Calculations on the addition of one C2H2N3⁻ ligand to [Cu(H2O)4]⁺ in water to form neutral [Cu(C2H2N3)(H2O)] with loss of 3 H2O (ligand, in any protonation state: 1,2,3-triazole) with ωB97M-V/C-PCM//B3LYP-D4 with no outer waters (remark: the same calculation in ωB97M-V/SMD missed its lab check) yield a log10 of the stability constant at 25 °C of 11.0.
With transition-state theory on rev-vdW-DF2//r2SCAN+rVV10, we obtain for HfCl4 adsorbed on a full inhibitor layer of HCOOH (bound by HCOOH → CHO2* + ½ H2; 7.4 per nm²), less one molecule per cell, on clean (110) facet of W (A = 1.48 nm², P = 10 Pa) (remark: not checked against measurements; with estimated vibrations) a log10(θ) at adsorption-desorption equilibrium for the intact molecule, 250 °C, reactions ignored of -0.2.
Calculations on the cleavage of the Si-N bond in Si(NHSiH3)2F-NHSiH3 (Si3N4 cluster model) by aqueous HF in the presence of acetic acid (reactants plus 3 explicit H2O, preformed etchant complex conc. 1 M, associative mechanism) with ωB97M-V/SMD//B3LYP-D4 (remark: this method missed its lab check; ωB97M-V's Si-N barriers are far below those from measured etch rates) yield a ΔG‡ component at 25 °C from the electronic energy in vacuum of -26.1 kJ mol⁻¹, an implicit solvation term in ΔG‡ (25 °C) of 3.8 kJ mol⁻¹, a ZPE part of the Gibbs barrier (25 °C) of 8.6 kJ mol⁻¹, a thermal enthalpy component of the free energy barrier at 25 °C of -1.1 kJ mol⁻¹ and an entropic component of the activation free energy (−TΔS, 25 °C) of 60.6 kJ mol⁻¹.
Calculations on a surface Si atom (bonded to 3 O, and to O of the adsorbate; 1.5 Å below the adsorbate-free surface's top heavy atom) beside reacted O3 (split into CH3O (with CH3 from the slab, with no bond to the surface) and O2 (on C and Si)) on amorphous SiO2 with 4.1 Si-CH3 per nm² (coverage 0.69 per nm²) with r2SCAN ΔSCF on r2SCAN+rVV10 geometries (remark: its lab check passed, but had no case like this; one small patch, and a learned potential made the glass; other products may be lower) yield a BE(Si 2p3/2) relative to E_vac of the surface prior to adsorption (single-line experimental calibration) of 107.94 eV, an EB(Si 2p3/2) − EB(substrate Si 2p3/2) of -0.15 eV, a Si 2p3/2 XPS shift due to initial-state effects, measured from the substrate's own peak of -0.22 eV and a final-state relaxation term in BE(Si 2p3/2) − BE(substrate Si 2p3/2) of 0.07 eV.
Calculations on gaseous GeH2(OMe)2 (name: dimethoxygermane) with CCSD(T)//ωB97X-D3(BJ) (remark: not checked against measurements; the ion is at best metastable) yield an EA (adiabatic) of -0.51 eV and a first VDE of the corresponding monoanion of 1.65 eV.
With HSE06, we obtain for a germanium-for-silicon substitution neighboring interstitial hydrogen in beta-Si3N4 (most stable geometry for each charge state) (remark: not checked against measurements) an E_f(strained) − E_f(unstrained) for q = +1 at EF = E_VBM, hydrostatic ΔV/V0 = -1.5% of 146 meV, an E_f(strained) − E_f(unstrained) for q = +1 at EF = E_VBM, hydrostatic ΔV/V0 = +1.5% of -143 meV, a formation energy at -2% (001) biaxial strain relative to the unstrained crystal, charge state +1, Fermi level at the valence band maximum of 326 meV, a formation energy at +2% (001) biaxial strain relative to the unstrained crystal, charge state +1, Fermi level at the valence band maximum of -340 meV, a formation energy at -1% strain under [100] uniaxial stress relative to the unstrained crystal, charge state +1, energetically most favourable orientation, Fermi level at the valence band maximum of 38 meV and a formation energy at +1% strain under [100] uniaxial stress relative to the unstrained crystal, charge state +1, energetically most favourable orientation, Fermi level at the valence band maximum of -57 meV.
With HSE06, we obtain for Fe on Hf's site in monoclinic HfO2 (P21/c) (charge -2, spin 2, about C1 symmetry, nucleus: O with 3 Hf at 2.11 to 2.19 Å and 1 Fe at 2.23 Å, 2.23 Å from the atom with the most spin, mean of 2 alike) a p-orbital spin population in the atom's PAW sphere of 0.016 electrons.
With r2SCAN+rVV10 + spin-orbit coupling, we obtain for substitutional O on the Te site in freestanding GaTe monolayer (remark: depends on the cell's size; such values missed their lab check) an ε(0/1-) − Ev of 1.81 eV, an Ec − ε(0/1-) of -0.10 eV and an ε(0/-1) vs. vacuum of -3.60 eV.
Calculations on the reaction RuO3(OH)* + H2 → RuHO2(OH)2* on AlN(0001), with NH2 on three in four of the top Al atoms and NH3 on the rest, carrying the product of N-H* + RuO4 → N-RuO3(OH)* (1.00 nm² cell, gas at 10 Pa) with transition-state theory on rev-vdW-DF2//r2SCAN+rVV10 (remark: not checked against measurements; other bonds change too; the polar slab has an unscreened field; the product can fall back, so it assumes a further step that takes 1 s; the reference surface relaxed to a lower form; the surface rearranged as it relaxed; with estimated vibrations) yield a log10 of the site-normalized net reaction rate in s⁻¹ at 150 °C, with competing channels neglected of -20.8, a log10 of the site-normalized net reaction rate in s⁻¹ at 250 °C, with competing channels neglected of -17.9, a log10 of the site-normalized net reaction rate in s⁻¹ at 350 °C, with competing channels neglected of -16.7 and a log10 of the site-normalized net reaction rate in s⁻¹ at 450 °C, with competing channels neglected of -15.8.
With harmonic transition-state theory on RPBE//rev-vdW-DF2, we obtain for the reaction Ru(C2H5)Cp(CO)2* + O* → Ru(C2H4)Cp(CO)2* + OH* on Ru(0001) a log10 of the forward rate coefficient in s⁻¹ per surface site at 200 °C, for unit coverages of the reactants of -6.9, a log10 of the forward rate coefficient in s⁻¹ per surface site at 300 °C, for unit coverages of the reactants of -3.5, a log10 of the forward rate coefficient in s⁻¹ per surface site at 400 °C, for unit coverages of the reactants of -1.1 and a log10 of the reverse rate constant in s⁻¹ at 300 °C, per site at unit coverages of -7.6.
Calculations on a sulfur-for-oxygen substitution in c-In2O3 (charge 0, atom: In with 5 O at 2.10 to 2.29 Å and 1 S at 2.49 Å, 2.5 Å from the defect) with PBEsol ΔSCF on r2SCAN geometries (remark: such values missed their lab check, which had only other elements) yield an In 3d core-level shift relative to the same site in the perfect crystal of 0.10 eV and an In 3d core-level shift with respect to the site-averaged pristine bulk value of 0.11 eV.
Calculations on diffusion of subsurface H toward the Al/Rh-terminated RhAl(110) surface (hydrogen at 1.3 atoms per nm², moving from its lowest energy minimum at depths of 2.15 to 4.3 Å to its lowest at depths up to 2.15 Å) with r2SCAN+rVV10 on rescaled rev-vdW-DF2 geometries (remark: not checked against measurements) yield an overall energy barrier without zero-point correction of 0.22 eV.
Calculations on one N2 molecule in organosilicate glass (SiCOH) with one methyl group to each Si (modelled as Si22C22O33H66) (at one cell's bottleneck, centred 1.55 Å from the nearest atom of the undisturbed glass, closest contact N to H 2.46 Å) with rev-vdW-DF2 on r2SCAN+rVV10 geometries (remark: not checked against measurements; the glass is a bond-switching model; what the saddle joins is unconfirmed; the top is approximate, as no saddle converged) yield a percolation barrier for permeation through the glass, measured from the free gas of 0.27 eV and an Ea for diffusion (highest transition state on the easiest route through the glass vs. the most stable site) of 0.41 eV.
Calculations on Zn segregated at the Σ5 (210)[001] symmetric tilt grain boundary in fcc Ir (solute concentration at the boundary of 1 atom/0.83 nm²) with GGA-PBEsol (remark: only its sign in r2SCAN was checked against measurements; the fracture surfaces are metastable) yield a Rice-Wang ΔW_sep per solute, most favorable free-surface site on either side of the fracture (< 0 embrittling) of -1.29 eV.
Calculations on Pb_Se defect in a free-standing 2H-WSe2 monolayer with r2SCAN+rVV10 (remark: not checked against measurements) yield a formation energy when neutral (from fcc Pb and solid Se) of 2.98 eV.
With DLPNO-CCSD(T)/CBS//B3LYP-D4 plus ωB97M-V/SMD solvation, we obtain for hydrolytic cleavage of the silicon–oxygen bond of the SiO2 model compound Si(OSiH3)2(OH)-OSiH3 by H2O in an aqueous medium (associative reaction in pure water with 3 more waters included explicitly) (remark: this method missed its lab check) a Gibbs free energy of association of the separated reactants into the reactant complex at 25 °C of 22.3 kJ mol⁻¹, a G_rel of the 1st TS (forming Si–O bond, 25 °C, zero at separated reactants) of 59.8 kJ mol⁻¹, a Gibbs free energy of the first intermediate (adduct) relative to the separated reactants at 25 °C of 59.9 kJ mol⁻¹, a Gibbs free energy change from the separated reactants to the second intermediate, an adduct, at 25 °C of 94.1 kJ mol⁻¹, a Gibbs free energy change for forming the third intermediate (adduct) from the isolated reactants at 25 °C of 78.2 kJ mol⁻¹ and a relative Gibbs energy of TS4 (Si-O bond breaking, 25 °C, separated reactants set to zero) of 82.0 kJ mol⁻¹.
Calculations on an O atom (bonded to 1 In, 1 Ga and 1 Zn; 3.16 Å from the defect) at an O vacancy holding two H (charge 0; as two H on metals; the missing O was bonded to 2 In and 2 Zn; nearest metals In at 1.9 Å, In at 2.2 Å, Zn at 2.3 Å, Zn at 2.3 Å and Ga at 3.4 Å) in low-density a-InGaZnO4 (ρ = 5.24 g/cm³) with r²SCAN (remark: not checked against measurements; a learned potential made the glass; with the core hole its sign may differ) yield an initial-state ΔBE(O 1s) vs. the O mean in the defect-free film of -0.14 eV and an initial-state O 1s core-level binding energy shift relative to the same atom in the defect-free structure of -0.09 eV.
Calculations on a phosphorus-for-silicon substitution in zircon-type HfSiO4 (Cs geometry, charge q = -1) with r²SCAN yield an average distance between the defect P atom and 3 neighboring O atoms of 1.581 angstrom and a net μ_spin of 0 Bohr magnetons.
With LDA, we obtain for Hf0.5Zr0.5O2 in the polar orthorhombic Pca2_1 structure with Ca replacing 3.12% of the cations and O vacancies on 1.56% (compensating) and 3.12% (uncompensated) of the O sites (zero pressure, one Zr16Hf15CaO61 SQS) (remark: not checked against measurements) a bulk modulus K (VRH) of 225 GPa and a VRH shear modulus of 104 GPa.
With r2SCAN + a Boltzmann-Landauer line model, we obtain for a polycrystalline bcc Mo interconnect line with a 0.5 nm nonconducting liner (aspect ratio 2, 295 K, diffuse walls, grain length = line width) (remark: not checked against measurements; some of the line model's inputs missed their lab checks; the grain boundaries' resistance may not be converged) a unit-length resistance of the line at a trench width of 8 nm of 2300 Ω/μm, a unit-length resistance of the line at a trench width of 10 nm of 1180 Ω/μm, a unit-length resistance of the line at a trench width of 15 nm of 367 Ω/μm, a unit-length resistance of the line at a trench width of 20 nm of 167 Ω/μm and a unit-length resistance of the line at a trench width of 50 nm of 16.5 Ω/μm.
With GGA-PBEsol, we obtain for CaTiO3 (perovskite, 8 f.u.) with 1 Ga-for-Ti and 1 Nb-for-Ti substitutions (most favorable arrangement found, cell and ions relaxed, space group P1, pseudo-cubic axes with a ≤ b ≤ c, monodomain fixed-strain response at 0 K) (remark: the same calculation in r2SCAN+rVV10 missed its lab check; functionals disagree on how polar it is; the cell is polar, so this may be a frozen ferroelectric's response; r2SCAN+rVV10 overestimates undoped CaTiO3's permittivity) a lowest eigenvalue of ε(0) of 107, a principal static dielectric constant ε2 (ε1 ≤ ε2 ≤ ε3) of 114 and a largest principal component of the total (electronic + ionic) static dielectric tensor of 318.
With PBEsol + Boltzmann transport with a constant relaxation time, we obtain for MnP-type RhAs (r²SCAN geometry, b < a < c setting) (remark: the same calculation in r2SCAN missed its lab check on Hall coefficients for a constant mean free path; the mean Hall coefficient's sign depends on the scattering that is assumed) an ordinary Hall coefficient for B ∥ a and ωcτ ≪ 1 at 295 K (RH < 0 for electrons) of 2.19 ×10⁻¹⁰ m³/C, an ordinary RH (B ∥ b, B → 0, 295 K) of 0.399 ×10⁻¹⁰ m³/C, a 295 K low-field ordinary Hall coefficient (B along c, electrons negative, holes positive) of 4.76 ×10⁻¹⁰ m³/C and a direction-averaged ordinary low-field Hall coefficient RH at 295 K (negative for electrons) of 2.45 ×10⁻¹⁰ m³/C.
Calculations on Ba-doped antipolar orthorhombic Pbca HfO2 with 3.12% Ba on the cation sites and 1.56% charge-compensating O vacancies on the O sites (zero pressure, one Hf31BaO63 SQS) with r²SCAN (remark: not checked against measurements) yield a shortest edge length of the pseudo-cubic unit cell of 5.012 angstrom, a length of the middle pseudocubic axis of 5.096 angstrom and a longest pseudocubic lattice constant of 5.256 angstrom.
Calculations on the gas-phase dissociative electron attachment e⁻ + SiHClBr → SiHCl + Br⁻ with r2SCAN-D4//ωB97X-D3(BJ) (remark: not checked against measurements) yield a thermochemical threshold at 0 K of -0.30 eV.